(101)-oriented α-cristobalite SiO₂ with a single-silanol surface concentration of 4.9 × 10¹⁴ cm⁻², C atom (bonded to 3 H and C; one of 2 alike) of intact adsorbed InMe2(OiPr), adsorbed at a surface density of 0.61 × 10¹⁴ per cm²; r²SCAN ΔSCF on r²SCAN+rVV10 geometries (remark: not checked against measurements; at best metastable, as a reacted form is lower); core-level C 1s binding-energy shift (relative to C bonded to 3 H and C in gaseous InMe2(OiPr), a mean over 2 such atoms): 0.13 eV; initial-state part of the C 1s shift (relative to C bonded to 3 H and C in gaseous InMe2(OiPr), a mean over 2 such atoms): 0.75 eV; final-state (screening) part of the C 1s shift (relative to C bonded to 3 H and C in gaseous InMe2(OiPr), a mean over 2 such atoms): -0.62 eV
SiO₂/4H-SiC(11-20), C atom (bonded to 3 Si at 1.77 to 1.78 Å; 2.0 Å from the defect's centre; 5.3 Å into the 4H-SiC from the interface) at a Si vacancy (charge -3; spin moment 1 μB; 5.3 Å into the 4H-SiC from the interface) in a stack; HSE06 ΔSCF (remark: atoms' shifts narrowly missed their lab check; one small model of the interface; the mean of any spin-split line); core-level C 1s binding-energy shift (relative to the mean line inside the 4H-SiC without the defect): -3.10 eV